formula  space group  system  method  work function [eV]
Ba2YS3  C2/m  (010) facet, 18.9 Å film  DFT-HSE06  2.28